Simulation summary

According to DD-PBE0 on HSE06 geometries, Re incorporated on the Si sublattice in 4H-silicon carbide (4H polytype, charge +2, spin 1/2, on the quasi-cubic site of Si, about C1 symmetry, nucleus: Si with 4 C at 1.87 to 1.92 Å, 3.17 Å from the atom with the most spin) (remark: the isotropic part lacks core polarization) has an isotropic hyperfine constant a(²⁹Si) of -44.4 MHz and a ²⁹Si dipolar hyperfine coupling T (A∥ = a_iso + 2T) of -5.18 MHz.
At the PBEsol on HSE06 geometries level, a defect pair of a vanadium interstitial and an Au substitutional in silicon (charge +2, spin 1, about C2v symmetry, nucleus: Si with 3 Si at 2.35 to 2.39 Å, 1 V at 2.45 Å and 1 Au at 2.48 Å, 2.45 Å from the atom with the most spin, mean of 2 alike) (remark: the isotropic part lacks core polarization) shows an isotropic hyperfine constant a(²⁹Si) of 15.9 MHz and a ²⁹Si dipolar hyperfine coupling T (A∥ = a_iso + 2T) of 2.79 MHz.